First-principles data

## NiGeSbO₆ (P-31c)
r²SCAN+U results
dNN(Ge–O): 1.90 angstrom
dNN(Sb–O): 1.99 angstrom
dNN(Ni–O): 2.09 angstrom

## AlCu₅Pt₂ (Pbam)
DFT (r2SCAN) results
dNN(Pt–Al): 2.53 angstrom
nearest-neighbour Cu–Cu distance: 2.58 angstrom

## C₆H₁₃Cl₂NO₂PtS (P-1)
r²SCAN+rVV10 results
dNN(N–H): 1.03 angstrom
dNN(H–C): 1.08 angstrom
dNN(N–O): 1.44 angstrom
dNN(O–S): 1.48 angstrom
dNN(N–Pt): 2.06 angstrom
dNN(Pt–Cl): 2.31 angstrom

## lithium tetrabromoaluminate (P-42c)
r²SCAN+rVV10 results
dNN(Al–Br): 2.31 angstrom
dNN(Li–Br): 2.52 angstrom